Calculated properties

crystal; symmetry; case; method; remark; result
monoclinic ordered Ga0.375Al0.625As0.75Sb0.25; #8; -; HSE06; -; "calculated largest energy gap near the Fermi level 0.720 eV; calculated HOMO-LUMO gap 0.720 eV"
orthorhombic Y3SbO7; #63; scandium-for-yttrium substitution (8-fold site), on 1 of 12 sublattice sites; HSE06; -; "calculated largest energy gap near the Fermi level 4.954 eV; calculated HOMO-LUMO gap 4.954 eV"
hexagonal LiSrP; #187; lutetium-for-strontium substitution, on 1 of 8 sublattice sites; HSE06; -; "calculated largest energy gap near the Fermi level 0.572 eV; net spin magnetization integrated over the cell 1 μB; highest spin magnetic moment among all atomic sites 0.045 μB"
orthorhombic Ba2InGaO5; #46; zinc-for-gallium substitution, on 1 of 4 sublattice sites; HSE06; doubtful: the k-mesh, or the interpolation on it, may be too coarse; calculated largest energy gap near the Fermi level 3.076 eV